Calculated properties

* VP3 in Imm2, no. 44: hybrid DFT (HSE06) calculated E_gap 0.0 eV
* SrCoRhSi2 in I-4m2: hybrid DFT (HSE06) calculated E_gap 0.0 eV
* AgCd2GaTe4 in I-42m: hybrid DFT (HSE06) calculated E_gap 1.4 eV
* CsAt2F in P4/mmm, no. 123: hybrid DFT (HSE06) calculated E_gap 1.5 eV
* Ba3LaV3O12 in Cm: DFT (r2SCAN) calculated E_gap 3.8 eV
* AgTe2S4 in C2/m, no. 12: hybrid DFT (HSE06) calculated E_gap 0.2 eV
* Co2Pd2Pt in Immm, no. 71: hybrid DFT (HSE06) calculated E_gap 0.0 eV
* CrW2O6 in P3: hybrid DFT (HSE06) calculated E_gap 0.6 eV
* Ru2HfSi in Fm-3m, no. 225: hybrid DFT (HSE06) calculated E_gap 0.8 eV
* KBeGaAs2 in C2/m, no. 12: hybrid DFT (HSE06) calculated E_gap 1.5 eV
* AgMg(CO3)2 in P-1, no. 2: hybrid DFT (HSE06) calculated E_gap 2.0 eV
* Na2WF6 in P42/mnm, no. 136: hybrid DFT (HSE06) calculated E_gap 2.1 eV
* C24H32Cl2N8O2Pt in P-1: hybrid DFT (HSE06) calculated E_gap 3.5 eV
* CoFe3(PO4)4 in Pm, no. 6: hybrid DFT (HSE06) calculated E_gap 2.8 eV
* KMn2Ti2O7 in Imm2, no. 44: hybrid DFT (HSE06) calculated E_gap 0.0 eV
* HgCdIn2I4 in C2/m, no. 12: hybrid DFT (HSE06) calculated E_gap 1.2 eV